{"formula": "Pbcn Hf0.5Zr0.5O2 (111) slab in vacuum (5 cation layers)", "case": "Miller indices referred to a 4.9 × 5.7 × 5.2 Å cell, alternating Hf and Zr planes, 2 O each replaced by 2 F per surface per 48 Å² cell", "xc": "one-shot HSE06 on r2SCAN+rVV10 orbitals and geometries", "remark": "not checked against measurements; the k-mesh can miss a band edge", "ionisation energy (face with the higher vacuum level) [eV]": 9.78, "ionisation energy (face with the lower vacuum level) [eV]": 9.71, "electron affinity (face with the higher vacuum level) [eV]": 3.50, "electron affinity (face with the lower vacuum level) [eV]": 3.43, "calculated band gap (counting any surface states) [eV]": 6.28}
{"formula": "HBr on fluorinated α-Al2O3(0001) (5.1 terminal and 5.1 bridging F per nm²)", "case": "0.73 intact molecules per nm²", "xc": "ωB97M-V//r2SCAN+rVV10", "remark": "not checked against measurements", "adsorption energy (negative if bound) [eV]": -0.33}
{"formula": "amorphous In-Zn-O with In:Zn = 1:3", "case": "O atom (bonded to 2 In and 3 Zn; 3.40 Å from the defect) at an O vacancy (charge 0; the missing O was bonded to 1 In and 3 Zn; nearest metals Zn at 1.6 Å, Zn at 1.8 Å, Zn at 1.8 Å, In at 2.6 Å and Zn at 3.1 Å)", "xc": "r2SCAN meta-GGA", "remark": "not checked against measurements; a learned potential made the glass; with the core hole its sign may differ", "initial-state O 1s binding-energy shift (relative to its element's mean in the defect-free film) [eV]": -0.04, "initial-state O 1s binding-energy shift (relative to the same atom without the defect) [eV]": 0.04}
{"formula": "α-cristobalite SiO2(101) surface with 4.9 single silanol groups per nm²", "case": "band of the antisymmetric Hf-Cl stretch of Cl bonded to Hf (one mode per cell) at the reacting site after the step Y-O-H* + HfCl4 → Y-O-HfCl3* + HCl (earlier: YCp3 binds at O-H and loses Cp as CpH, then H2O replaces the grafted group's Cp with OH, releasing CpH (twice)), 1.6 nm² surface cell", "xc": "r2SCAN+rVV10", "remark": "not checked against measurements; one OH had gained or lost an atom beforehand, which the equation doesn't show; the product may have lower forms; less sure, as it couples to atoms that were held", "infrared intensity (per cell, field normal to the surface) [km/mol]": 10}
{"formula": "ordered In0.5Al0.5P", "sg": "P-4m2", "case": "substitutional silver impurity at the aluminum site (AgAl)", "xc": "HSE06 hybrid DFT", "remark": "less sure for a partly filled d or f shell", "transition level above valence band (0/-1) [eV]": 0.49, "transition level below conduction band (0/-1) [eV]": 1.78, "transition level above valence band (-1/-2) [eV]": 0.98, "transition level below conduction band (-1/-2) [eV]": 1.28}
{"formula": "perovskite BaTiO3 with 1 Ba replaced by Nd and 1 Ti by Al in a supercell of 8 formula units", "case": "single SQS, relaxed to zero stress", "xc": "DFT-LDA", "remark": "not checked against measurements", "energy relative to 0.875 perovskite BaTiO3 + 0.125 perovskite NdAlO3 [meV per formula unit]": 100.1}
{"formula": "wurtzite aluminum nitride", "sg": "P6_3mc", "case": "substitutional titanium impurity at the aluminum site neighboring a substitutional silicon impurity at the aluminum site (TiAl–SiAl), charge state +1, C1 symmetry", "xc": "RPBE at r2SCAN's lattice", "mean distance from Si to 4 N neighbours (for the defect's Si) [Å]": 1.773}
{"formula": "single Pd-for-Al substitution 4.3 Å under the mixed Al–Rh termination of RhAl(110)", "xc": "BEEF-vdW on rescaled rev-vdW-DF2 geometries", "remark": "the same calculation in rev-vdW-DF2 missed its lab check on pure metals", "substitution energy (Pd taken from solid Pd, Al returned to solid Al) [eV]": 2.42}